1. As2Te3, atomically thin sheet: TPSS electron affinity 4.04 eV
2. WSSe, atomically thin sheet: DFT (PBEsol) (remark: doubtful) electron affinity 3.99 eV
3. SnCdSe2, atomically thin sheet: r2SCAN meta-GGA (remark: doubtful) electron affinity 3.96 eV
4. TiBr3, atomically thin sheet: r2SCAN meta-GGA electron affinity 5.04 eV
5. ScTeCl, atomically thin sheet, uniaxial strain of +3.6% in the sheet plane, transverse to the shortest primitive vector, no Poisson relaxation: DFT (PBE) electron affinity 4.79 eV
6. GaSbSe2Te, sheet: r2SCAN meta-GGA (remark: doubtful) electron affinity 5.23 eV
7. GaTe, atomically thin sheet, biaxially strained in plane by +2.4%: DFT-LDA electron affinity 4.05 eV
8. GeO, atomically thin sheet: DFT (PBE) electron affinity 2.61 eV
9. Hf3Zr2S10, sheet, +1.5% uniaxial strain along a shortest lattice vector, other dimensions held: RPBE electron affinity 5.08 eV
10. SnPtSe4, sheet, +2.4% uniaxial strain in its plane, at right angles to a shortest lattice vector, other dimensions held: PBE0@PBE electron affinity 4.32 eV
11. ordered SnS1.25Se0.75, atomically thin sheet: PW91 (remark: doubtful) electron affinity 5.22 eV
12. CdPb3O4, atomically thin sheet, biaxially strained in plane by +1.6%: HSE06@PBE (remark: doubtful) electron affinity 2.54 eV
13. ordered Hf0.75Ti0.25Se2, atomically thin sheet, uniaxial ΔL/L_0 = +0.5% along the in-plane direction orthogonal to a shortest lattice vector: HSE06 hybrid DFT electron affinity 5.01 eV
14. GeSb2Te4, sheet: DFT-LDA (remark: doubtful) electron affinity 4.83 eV
15. SnSSe, atomically thin sheet, uniaxial ΔL/L_0 = +1.5% along the in-plane direction orthogonal to a shortest lattice vector: DFT-LDA electron affinity 5.71 eV
16. ordered Hf0.5Zr0.5Si0.5Ge0.5Te4, atomically thin sheet: HSE06@PBE electron affinity 3.66 eV